Calculated properties

With r2SCAN meta-GGA, we obtain for RhPtNi2Cu4 (Fmm2) a formation energy from the elements of 0.00 eV/atom.
With DFT (PBEsol), we obtain for GaZn₃Zr₂ (Pmm2) a formation energy from the elements of -0.43 eV/atom.
With r2SCAN meta-GGA, we obtain for NaLuTe2 (R-3m) a formation energy from the elements of -1.51 eV/atom.
Calculations on Ca₆STeSe₄ (C2/m) with DFT (PBEsol) yield a formation energy from the elements of -1.99 eV/atom.
With r²SCAN+D3(BJ), we obtain for ZnBaSi (P6̄m2) a formation energy from the elements of -0.46 eV/atom.
Calculations on AlInYLa (F4̄3m) with SCAN+rVV10 yield a formation energy from the elements of -0.54 eV/atom.
With r2SCAN meta-GGA, we obtain for Ga₂Mo₃VC₂ (P3m1) a formation energy from the elements of -0.27 eV/atom.
With r2SCAN meta-GGA, we obtain for Sr2H3Br (P-3m1) a formation energy from the elements of -1.17 eV/atom.
With HSE06 hybrid DFT, we obtain for Zn₂Ag₄Ge (Cmmm) a formation energy from the elements of 0.06 eV/atom.
With DFT (PBEsol), we obtain for CsPdH3 (P63/mmc) a formation energy from the elements of -0.26 eV/atom.
Calculations on Hf4Te3Se (C2) with DFT-LDA (remark: doubtful: it includes the strain energy of another functional's geometry) yield a formation energy from the elements of -0.78 eV/atom.
Calculations on Ga3AlSb4 (P3m1) with r²SCAN+D3(BJ) yield a formation energy from the elements of -0.22 eV/atom.
With HSE06 hybrid DFT, we obtain for CdPbTeO6 (P312) a formation energy from the elements of -0.94 eV/atom.
Calculations on Ge₂BiNbO₆ (R3) with r2SCAN meta-GGA (remark: doubtful: it includes the strain energy of another functional's geometry) yield a formation energy from the elements of -1.66 eV/atom.
With HSE06 hybrid DFT, we obtain for PtLu₂O₂ (I4/mmm) (remark: doubtful: it includes the strain energy of another functional's geometry) a formation energy from the elements of -2.67 eV/atom.
Calculations on alpha-PdTi with DFT-LDA (remark: doubtful: it includes the strain energy of another functional's geometry) yield a formation energy from the elements of -0.57 eV/atom.